Computed values

Compound  Symmetry  System  measured  Method  Calculated smallest direct gap [eV]
monoclinic CuAlAs₂P₂  C2, no. 5  -  -  LAK  1.564
stannite-type Cu₂HgGeS₄  -  +0.75% uniaxial deformation along [110]  unstrained Cu2HgGeS4 (high-temperature orthorhombic, Pmn21): band gap = 1.6 eV  mBJ  0.574
ZrSnPtSe6  R3  +0.8% biaxial strain in the (0001) plane  -  HSE06@PBE  1.537
SnGeSiN4  Pm  +1% uniaxial strain along [100], other dimensions held  -  PBEsol  1.596
monoclinic Sc₂InGaN₄  P2/m, no. 10  -  -  HSE06  3.087
orthorhombic silver(I) nitrite  Imm2, no. 44  -  -  optB88-vdW  1.577
monoclinic ordered MoS₀.₂₅Se₁.₇₅  Pm, no. 6  -1.5% (001) biaxial strain  -  r²SCAN  1.158
3C-carborundum  -  -  smallest direct gap = 6.0 eV (cubic, 300 K)  HSE06@PBE  5.770
trigonal mercury(II) telluride  P3₂21, no. 154  at p = 1 GPa  HgTe (zincblende, F-43m) at ambient pressure: band gap = 0.0 eV (298 K, zero-gap, direct)  r²SCAN  0.900
rock-salt rubidium bromide  -  -1% uniaxial deformation along [001]  unstrained RbBr (rocksalt, Fm-3m): band gap = 7.4 eV  GW (G0W0 from PBE)  6.781
orthorhombic ordered W₀.₂₅Mo₀.₇₅Se₂  Pmm2, no. 25  +0.75% uniaxial deformation along [100]  -  HSE06@PBE  1.545
2H-tungsten(IV) telluride  -  -  -  GW (G0W0 from PBE)  1.406